Simulation summary

Zn_Si substitutional defect near the amorphous SiO<sub>2</sub>–amorphous InGaZnO<sub>4</sub> interface, model 2, 5.7 Å into the amorphous SiO2 from interface 2, at a site bonded to 4 O, Fermi level at the VBM of amorphous InGaZnO4, against hcp Zn and Si by r²SCAN (remark: one site in one model; not checked against measurements) -> defect formation energy E<sub>f</sub> for q = -1 9.30 eV, defect formation energy E<sub>f</sub> for q = -2 10.81 eV
hydrogen-covered InN(0001), reaction Zn(C2H5)2(g) + H* → ZnC2H5* + C2H6(g) (exchange with a surface group; the molecule's C atom bonds to the surface group's H atom, and the rest of the molecule stays on the surface) at a surface In atom, H on three top atoms in four, 1.30 nm² cell by r2SCAN+rVV10 -> ΔE<sub>ZPE</sub> of adsorption, prior to reaction 0.02 eV, ZPE(separated products) − ZPE(separated reactants) 0.13 eV